Computed values

* GeSO3 (P21/m): HSE06@PBE calculated bandgap energy 4.41 eV
* ZnHgMgS3 (P3m1): GW (G₀W₀@PBE) calculated bandgap energy 1.60 eV
* PZT 50/50 (Pmm2), +1% biaxial strain in the (010) plane: DFT-LDA strain energy 1.728 meV atom⁻¹, mean in-plane stress (negative in compression) 2.047 GPa
* Ni7PdGe4Si4 (Pm), +2.25% biaxial strain in the (001) plane: DFT (r2SCAN) (remark: doubtful) strain energy 7.835 meV atom⁻¹